clean Mo(110), trimethylindium adsorbed on a full inhibitor layer of butanethiol (bound by BuSH → C4H9S* + ½ H2; 5.9 per nm²), cell footprint 1.54 nm², gas pressure set to 10 Pa
functional: transition-state theory on r2SCAN+rVV10
remark: not checked against measurements; with estimated vibrations
common logarithm of the fraction of sites occupied by the intact molecule at equilibrium at 250 °C, disregarding reactions: -8.7

(111) surface of cubic bixbyite In2O3, initially clean, following adsorption of 0.6 HF nm⁻², surface area of 1.78 nm² per cell
functional: r2SCAN+rVV10
Q_Bader (mean) of added F bound to 2 In: -0.79 e
average F–In distance for added F with 2 bonded In neighbours: 2.257 Å

bare Si(100) p(2×2) surface with tilted dimers, surface Si atom (bonded to H and 3 Si; 0.5 Å below the adsorbate-free surface's top heavy atom) beside reacted B2H6 (rearranged), adsorbate coverage of 0.85 per nm²
functional: r2SCAN on r2SCAN+rVV10 geometries
remark: other products may be lower
Bader atomic charge q(Si) in the electronic ground state: 0.09 e
atoms-in-molecules (AIM) charge on Si with the core vacancy present and its charge counted: -0.78 e

A15 Nb3Sb, structure optimized with r2SCAN
functional: LAK
areal ballistic conductance for transport normal to the (001) plane: 0.224 ×10¹⁵ S/m²
areal ballistic conductance for transport normal to the (110) plane: 0.234 ×10¹⁵ S/m²
areal ballistic conductance for transport normal to the (111) plane: 0.243 ×10¹⁵ S/m²

two-atom system of uncharged K and As in free space, lowest state found, referenced to the free atoms
functional: scalar-relativistic Hartree-Fock
remark: not checked against measurements
interaction potential at an internuclear distance of 0.5 Å: 1192.0 eV
interaction potential at an internuclear distance of 0.6 Å: 655.6 eV
interaction potential at an internuclear distance of 0.7 Å: 397.0 eV
interaction potential at an internuclear distance of 0.8 Å: 258.8 eV
interaction potential at an internuclear distance of 0.9 Å: 174.4 eV
interaction potential at an internuclear distance of 1 Å: 117.9 eV

(0001)-oriented α-Al2O3 with a hydroxylated surface (15.3 bridging OH sites/nm²), band of the bend of OH bonded to two Al (the 3rd highest in wavenumber of 3 such; one mode per cell) at the reacting site before the step O-H* + SiMe3(NMe2) → O-SiMe3* + HNMe2, in-plane cell area of 1.4 nm²
functional: r2SCAN+rVV10
remark: such values missed their lab check in r2SCAN+rVV10; less sure, as it couples to atoms that were held
ν̃_harm: 761 cm^-1
harmonic vibrational frequency upon H-to-D isotopic substitution: 606 cm^-1

polar Pca2₁ HfO2 containing Al on 6.25% of cation sites together with compensating O-site vacancies on 1.56% of O sites, coherent with the (001) plane of the polar phase at +2% biaxial strain, in its own most stable orientation, one SQS supercell (Hf30Al2O63)
functional: r2SCAN+rVV10
remark: not checked against measurements
short lattice constant of the pseudocubic cell: 4.944 Å
intermediate edge length of the pseudocubic cell: 5.098 Å
longest pseudocubic lattice parameter: 5.327 Å

an adlayer of CO on N/Ti-terminated TiN(100), 1.07 nm² cell
functional: optB88-vdW//rev-vdW-DF2
remark: not checked against measurements
average chemisorption or physisorption energy per adsorbate at 0.9 per nm², negative if bound: -0.89 eV
average chemisorption or physisorption energy per adsorbate at 3.7 per nm², negative if bound: -0.90 eV
average chemisorption or physisorption energy per adsorbate at 5.6 per nm², negative if bound: -0.89 eV
average chemisorption or physisorption energy per adsorbate at 7.5 per nm², negative if bound: -0.89 eV
average chemisorption or physisorption energy per adsorbate at 9.3 per nm², negative if bound: -0.87 eV
average chemisorption or physisorption energy per adsorbate at 11.2 per nm², negative if bound: -0.84 eV

baddeleyite-type (P21/c) Hf0.5Zr0.5O2 with 3.12% of O sites left empty and no charge compensation of the vacancies, coherent with the (111) plane of the polar phase at 0% biaxial strain, in its own most stable orientation, one SQS supercell (Hf16Zr16O62)
functional: r2SCAN
remark: not checked against measurements; the monoclinic phase is strongly distorted
average clamped static dielectric constant: 26.3
out-of-plane static dielectric constant at constant strain, long axis about 55° and twofold axis about 55° off the film normal, the normal lying in its acute angle: 21.8
⟨ε∞⟩: 5.08
lowest principal static dielectric constant at constant strain: 16.6
ε2^S (static, ε1^S ≤ ε2^S ≤ ε3^S, principal values): 24.2
highest principal static relative permittivity at constant strain: 38.1

low-density a-InGaZnO4 model with ρ = 5.24 g·cm⁻³, O atom (bonded to 1 In, 1 Ga and 1 Zn; 2.66 Å from the defect) at an O vacancy holding one H (charge -1; as H on metal; the missing O was bonded to 2 Ga and 2 Zn; nearest metals Ga at 1.8 Å, Zn at 2.5 Å, Ga at 2.9 Å, In at 3.3 Å and Zn at 3.5 Å)
functional: LAK on r2SCAN geometries
remark: such values missed their lab check; a learned potential made the glass; it may ionize in a larger cell; metals trap two of the electrons, and in HSE06 such forms are almost never as stable as charge +1; includes a lasting rearrangement of the glass
¹⁷O NMR quadrupolar coupling parameter C_Q: 4.94 MHz

second transition state in the aqueous cleavage of the Si-H bond of Si(OH)-H on an edge of a ten-atom cage cut from silicon and capped with H, as on a (100) face (a cluster model of silicon) by OH⁻, 3 further explicit waters, etchant at 1 mol/L, associative path; at this point: Si-H breaks and 2 H transfers
functional: B3LYP-D4/C-PCM
Si–H distance to the leaving group: 2.465 Å
magnitude of the imaginary wavenumber: 322 cm^-1

aqueous cleavage of the Si-O bond of SiH(SiH3)2-OH (a cluster model of silicon) by HF2⁻, extra explicit waters: 3, etchant: 1 M, mechanism: associative
functional: ωB97M-V/C-PCM//B3LYP-D4
remark: this method missed its lab check
ΔGRC relative to isolated reactants (T = 25 °C): 21.7 kJ/mol
ΔG‡(TS1) relative to separated reactants (Si–F formation + 2 H transfers, 25 °C): 52.3 kJ/mol
ΔG(separated reactants → intermediate adduct) at 25 °C: 30.5 kJ/mol
free energy of the second transition state (Si–O bond breaking and 2 hydrogen transfers) with respect to the isolated reactants at 25 °C: 49.8 kJ/mol
Gibbs energy ΔG of the post-reactive complex relative to the reactants at infinite separation (25 °C): 2.9 kJ/mol

wurtzite GaN in P63mc, Li on Ga's site, charge +1, spin 3/2, about Cs symmetry, nucleus: Ga with 4 N at 1.92 to 1.96 Å, 3.84 Å from the atom with the most spin, mean of 3 alike
functional: r2SCAN on HSE06 geometries
remark: a lower, rearranged state exists; the ground state is unsure
⁶⁹Ga quadrupole coupling constant: -9.87 MHz
site spin magnetisation (Voronoi-cell integration): -0.002 electrons

Al adatom on Al/Cu-terminated θ-CuAl2(101), terminating atoms displaced, lowest energy found at the periodicity of the truncated bulk
functional: RPBE + transition-state theory with r2SCAN vibrations
remark: the same calculation in r2SCAN missed its lab check on pure metals' adatoms; this form of the face wouldn't be stable in equilibrium; the path runs obliquely to this direction
log10 of the single-defect diffusivity transverse to [-1-11] in cm² s⁻¹ at 300 °C: -5.7
log₁₀ δD (surface mass transport, cm³/s, 100 °C, across [-1-11], stoichiometric): -23.2
log₁₀ δD (surface mass transport, cm³/s, 300 °C, across [-1-11], stoichiometric): -17.9
log₁₀ δD (surface mass transport, cm³/s, 400 °C, across [-1-11], stoichiometric): -16.5

rutile TiO2 with 2 Y for Ti and 1 O vacancy in 8 formula units, lowest arrangement found, (101) film clamped to the lattice of RuO2, space group P1, the ideal rutile cell's axes, single domain at 0 K and fixed strain
functional: PBEsol
remark: the same calculation in r2SCAN+rVV10 missed its lab check; the rutile cell is partly reconstructed; the cell is polar, so this may be a frozen ferroelectric's response; undoped rutile TiO2 comes out much too soft
smallest principal static dielectric constant εs,min: 20.9
second-largest principal static dielectric constant: 35.1
largest principal static dielectric constant: 67.0

MeOH adsorbed on fluorinated monoclinic HfO2(001), with 7.6 bridging F per nm², adsorbed as the whole molecule, 0.95 per square nanometre
functional: HSE06-D3//r2SCAN+rVV10
remark: not checked against measurements; one of several forms of this termination; the surface is metastable, as it has a lower form
E_ads (negative for stable adsorption): -1.43 eV

reactant-side complex of the vapor-phase reaction between MoO2Br2 and C6H5OH that produces MoO(OC6H5)(OH)Br2, singlet; second reactant: a molecular model of a phenolic hydroxyl; surface modeled: an oxidised carbon mask, or a resist
functional: ωB97X-D3(BJ)
d(H–O) for the bond broken by the reaction: 0.97 Å
H–O Mayer BO (bond cleaved in the reaction): 0.93
separation of the molybdenum and oxygen atoms between which the reaction forms a bond: 2.59 Å
MBO of the Mo–O bond that forms in the reaction: 0.17
separation of the hydrogen and oxygen atoms between which the reaction forms a bond: 2.46 Å
MBO of the H–O bond that forms in the reaction: 0.00

wurtzite CoO(0001) with 5.7 bridging OH per nm² (a model of native cobalt oxide), reaction [C5H7O2]* + MoCl5 → Cl* + [C5H7O2]MoCl4* at a full inhibitor layer of acetylacetone (enol) (bound by Hacac + OH* → C5H7O2* + H2O; 2.8 per nm²), less one molecule per cell,, cell footprint 1.40 nm², gas pressure set to 10 Pa
functional: transition-state theory on optB88-vdW//r2SCAN+rVV10
remark: not checked against measurements; its electronic state is in doubt; this method nearly closes the oxide's gap; with estimated vibrations
log10 of the site-normalized forward reaction rate in s⁻¹ at 400 °C, treating the reaction as irreversible: 4.0

gas-phase ligand exchange Ir(MeCp)(cod) + AlH3 → IrH(cod) + AlH2(MeCp), cod: 1,5-cyclooctadiene
functional: r2SCAN-D4//ωB97X-D3(BJ)
remark: not checked against measurements
molar reaction enthalpy ΔrH at T = 298 K: 126.5 kJ/mol

amorphous MoO3 with 4.1 OH per nm² (a model of molybdenum's native oxide), tetrakis(dimethylamido)hafnium adsorbed on a full inhibitor layer of ethanol (bound by EtOH + OH* → C2H5O* + H2O; 3.4 per nm²), 1.46 nm² cell
functional: optB88-vdW//r2SCAN+rVV10
remark: not checked against measurements; includes a rearrangement of the surface; its electronic state is in doubt; one patch of a glass that a learned potential made
adsorption energy of the intact molecule, negative when bound: -1.87 eV

bare TiN(100) against amorphous HfO2 terminated by 6.7 OH per nm², initial uptake of MoO2Cl2 after the inhibitor pyridine (100 Pa; a full layer wherever it stays), 10 Pa precursor partial pressure
functional: transition-state theory on r2SCAN+rVV10 (no better than guessing on published processes)
remark: this method missed its lab check on sticking probabilities; first steps on ideal surfaces, not a film's selectivity; one patch of a glass that a learned potential made; the limits are for a further step that takes 1 s or no time; this approach missed its lab check on selectivity; uptake on TiN(100) is rough
lower limit of lg(r_TiN(100)/r_HfO2) at 400 °C: -4.3
lower limit of lg(r_TiN(100)/r_HfO2) at 550 °C: -6.8
log10(r_TiN(100)/r_HfO2) upper bound (400 °C): -0.8
log10(r_TiN(100)/r_HfO2) upper bound (550 °C): -1.4

gaseous CHF2CF2CH2F, name: 1,1,2,2,3-pentafluoropropane
functional: ωB97X-D3(BJ)
zero-point energy correction: 1.817 eV

polar orthorhombic (Pca21) ZrO2, (111) film at +2% biaxial strain
functional: r2SCAN+rVV10
ρ: 5.901 g/cm³
effective polar optical phonon frequency: 285 cm^-1

ZrN in Fm-3m, in tension along [100], other stresses relaxed
functional: r2SCAN
remark: past the first instability in r2SCAN
true axial stress σt under 10% tensile strain: 29.1 GPa
true axial stress σt under 12.5% tensile strain: 30.1 GPa
true axial stress σt under 15% tensile strain: 29.3 GPa

α-quartz SiO2 in P3221, Mg migration by the interstitial mechanism, path: the lowest for long-range travel along one line, charge +2
functional: r2SCAN
remark: not checked against measurements
ΔP_min, lowest principal value of the transition-state elastic dipole tensor less the orientational average of the ground-state one (P > 0 for expansion): -2.2 eV
second-largest eigenvalue of the migration dipole tensor P_sad − ⟨Pgs⟩, ground state averaged over its orientations, positive sign for dilation: 1.1 eV
ΔP_max, largest principal elastic dipole of the transition state after subtracting the orientation-averaged ground-state dipole (positive for dilatation of the crystal): 2.1 eV

columbium in Im-3m, No. 229, free-standing [100] nanowire (d = 1.32 nm), 25 atoms/cell
functional: r2SCAN
remark: this method missed its lab check on elements' work functions; magnetic here, unlike the bulk, perhaps spuriously
work function: 3.98 eV

bare NiAl (110) substrate, Ti atom (bonded to 4 N, and to 2 Ni of the surface) of intact adsorbed Ti(NMe2)4, adsorbate coverage of 1.08 per nm²
functional: r2SCAN ΔSCF on r2SCAN+rVV10 geometries
remark: not checked against measurements; less sure for a transition metal in a compound
core-level Ti 2p3/2 binding-energy shift (relative to Ti bonded to 4 N in gaseous Ti(NMe2)4, after adding the adsorbate-free surface's work function): -0.41 eV
initial-state part of the Ti 2p3/2 shift (relative to Ti bonded to 4 N in gaseous Ti(NMe2)4, after adding the adsorbate-free surface's work function): 2.67 eV
final-state (screening) part of the Ti 2p3/2 shift (relative to Ti bonded to 4 N in gaseous Ti(NMe2)4, after adding the adsorbate-free surface's work function): -3.08 eV

reaction N2* → 2 N* on Si-terminated C49-TiSi2(021) (axes a < c < b)
functional: RPBE//rev-vdW-DF2
remark: the reactant is unbound in this method, so this means little
reaction barrier measured from the adsorbed reactant: 0.13 eV

gaseous MoO2Cl(OH), name: chloro(hydroxo)dioxomolybdenum
functional: ωB97M-V//ωB97X-D3(BJ)
O 2p contribution to the orbital from which the electron is removed in vertical ionisation: 96 %
rms radius of the orbital vacated by ionization without geometry relaxation: 1.6 Å

Ge(100)-(2×1):H,OH in which every dimer carries one OH and one H and every OH sits on the same side of the row, etch step (*Ge)2(*GeH)Ge(OH) + HF(g) + H2O(g) → (*Ge)2(*GeH)GeF + H2O(g) + H2O(g) (HF replacing OH, with H2O as the proton's relay), at a site where one Ge atom starts bonded to O at 1.80, Ge at 2.44, Ge at 2.45, Ge at 2.51 Å, 1.28 nm² cell
functional: ωB97M-V//r2SCAN+rVV10
remark: not checked against measurements
combined adsorption energy of the two reactant molecules before reaction (negative = exothermic): -1.32 eV
reaction energy from the separated reactants to the separated products: -0.26 eV
reaction energy from the separated reactants to the adsorbed products, before desorption: -1.18 eV
ΔE_des for both gaseous products: 0.91 eV

gas-phase dissociation BCl2(OSiMe3) → BCl(OSiMe3) + Cl
functional: r2SCAN-D4//ωB97X-D3(BJ)
remark: not checked against measurements
D_0: 5.02 eV

aqueous half-reaction [Sn(H2O)6]⁴⁺ + 2 e⁻ ⇌ [Sn(H2O)5]²⁺ + H2O
functional: PBE0-D3(BJ)/SMD//B3LYP-D4 with no outer waters and a literature proton hydration energy
remark: the same calculation in ωB97M-V/SMD missed its lab check; the method's mean absolute error on like measurements is 0.38 V
standard electrode potential relative to the standard hydrogen electrode (SHE): 1.41 V